| crystal | symmetry | system | theory | remark | result |
|---|---|---|---|---|---|
| a Ge vacancy near the interface of SiO2 on Si0.5Ge0.5(001) strained to Si | - | 3.7 Å into the Si0.5Ge0.5 from interface 1, at a site bonded to 1 Ge + 3 Si | TASK | one site in one model; the same calculation in HSE06 missed its lab check | spacing of the (q/q−1) and (q+1/q) charge transition levels, U_eff = ε(q/q−1) − ε(q+1/q), at q = -1 0.15 eV |
| alpha-quartz GeO2 | #152 | N_O-Al_Ge associate, charge +1, spin 1/2, about C1 symmetry, nucleus: Ge with 4 O at 1.72 to 1.88 Å, 2.92 Å from the atom with the most spin | DD-PBE0 on HSE06 geometries | - | e²qQ/h of ⁷³Ge -59.8 MHz; spin density integrated over the atom's Voronoi cell 0.001 electrons |
| B2H6 adsorbed on bare Cu(100) | - | coverage 0.99 per nm², intact | r2SCAN+rVV10 | - | shortest bond from adsorbate B to surface Cu 2.54 Å; shortest bond from adsorbate H to surface Cu 1.85 Å; maximum change in B–H bond length upon adsorption 0.032 Å |
| α-quartz SiO2(10-10) covered with vicinal silanols at a density of 7.6 nm⁻² | - | band of the antisymmetric deformation of CH3 bonded to Si (6 modes per cell) at the reacting site after the step O-H* + SiMe3(NMe2) → O-SiMe3* + HNMe2, 1.3 nm² cell | HSE06-D3(BJ) | such values missed their lab check in r2SCAN+rVV10; the product may have lower forms | intensity-weighted mean harmonic frequency 1457 1/cm |
| rhombohedral LaAlO3 | #167 | point defect N_O, net spin 0 μB at charge +3 and 1 μB at charge +2, in a metastable form at charge +3 | r2SCAN meta-GGA | one charge is never the lowest (negative U); one charge would lose its carrier to a band; this method missed its lab check | ε(3+/2+) − E_v -0.35 eV; E_c − ε(3+/2+) 4.74 eV |
| 4H-SiC | - | Va_C-N_C associate, on the hexagonal site of C and the quasi-cubic site of C, net spin 1 μB at charge 0 and 0 μB at charge -1 | r2SCAN meta-GGA | - | generalised configuration coordinate offset ΔQ between the 0 and -1 charge states 1.22 amu^½ Å; maximum displacement of any atom between the q = 0 and q = -1 geometries 0.18 Å |
| Si vacancy near the Al2O3/Si(001) interface | - | 8.6 Å into the Si from interface 1, the upper (001) face of Si against Al2O3, at a site bonded to 4 Si | HSE06 hybrid DFT | one site in one model | total spin magnetisation in charge state -2 0.00 Bohr magnetons; minimum silicon–silicon separation across the vacancy in the -2 charge state 2.60 Å |
| amorphous In-Ga-Zn-O (In:Ga:Zn = 5:1:6) | - | H atom (neighbours Ga at 1.82 Å (which has 3 O), In at 1.88 Å (4 O); nearest O at 2.58 and 2.60 Å) at an O vacancy holding one H (charge -1; as H on metal; the missing O was bonded to 2 In and 1 Ga; nearest metals Ga at 1.6 Å, In at 1.7 Å, In at 2.4 Å, Zn at 3.3 Å and Zn at 3.7 Å) | LAK on r2SCAN geometries | such values missed their lab check, which had only other elements; a learned potential made the glass; it may ionize in a larger cell; metals trap two of the electrons, and in HSE06 such forms are almost never as stable as charge +1 | ²H QCC (C_Q) 0.055 MHz; EFG asymmetry parameter η 0.28 |
| reaction Ru(chd)(CO)3* → Ru(chd)(CO)2* + CO* on Al-terminated RuAl(100) precovered with 1.2 chd per nm² | - | 1.61 nm² cell, chd: 1,3-cyclohexadiene | rev-vdW-DF2 | this method missed its lab check on clean surfaces' barriers; the saddle has no imaginary mode on a rigid slab; DFT didn't follow the whole path; it binds differently on the clean surface | change in apparent activation energy relative to the clean surface, both measured from the gas phase 0.49 eV |
| monoclinic HfO2 | - | F_i-Ba_Hf associate, charge 0, spin 1/2, about C1 symmetry, nucleus: Ba with 1 F at 2.40 Å and 7 O at 2.41 to 2.70 Å, part of the defect, 2.43 Å from the atom with the most spin | HSE06 hybrid DFT | a lower, rearranged state exists | Ba-137 NQCC 96.3 MHz; EFG asymmetry parameter η 0.79; spin density integrated over the atom's Voronoi cell 0.035 electrons; integrated s spin density inside the atomic PAW sphere 0.002 electrons; atomic p spin population ρ_p (PAW sphere) 0.030 electrons; atomic d spin population ρ_d (PAW sphere) 0.005 electrons |
| HF2⁻-induced Ge–Ge cleavage of Ge(OH)F2-GeH3 in water (cluster model for Ge) | - | 3 further explicit waters, etchant at 1 mol/L, associative path | ωB97M-V/SMD//B3LYP-D4 | this method missed its lab check; the change with temperature is unreliable; B3LYP-D4 and ωB97M-V disagree, so the saddle may be misplaced; ωB97M-V's barriers for Ge and SiGe are far above those from measured etch rates | largest free energy barrier at 80 °C measured from the reactants or any preceding minimum 145.9 kJ/mol; log10 k (Eyring, per bond, k in s⁻¹, 80 °C, 1 M etchant) -8.7 |
| Al(C2H5)Cl2(a) → AlCl2(a) + C2H5(a) at the Al-terminated NiAl(100) surface | - | - | harmonic transition-state theory on r2SCAN+rVV10//rev-vdW-DF2 | the same calculation in rev-vdW-DF2 missed its lab check on barriers | log10 of the forward rate constant in s⁻¹ at 200 °C 6.1; log10 of the forward rate constant in s⁻¹ at 300 °C 7.1; log10 of the forward rate constant in s⁻¹ at 400 °C 7.8; lg(k_rev/s⁻¹) at 300 °C, site-normalised, unit coverages 7.6; log₁₀ of the surface reaction probability per collision from the gas phase at 300 °C 0.0 |